Calculations on O-doped Σ7 (321)[-111] symmetric tilt grain boundary in fcc Rh (one solute atom per 0.81 nm²) with PBEsol (remark: the same calculation in r2SCAN missed its lab check) yield a segregation energy at the most stable site, relative to an interstitial site in bulk Rh (negative = favorable segregation) of -1.22 eV.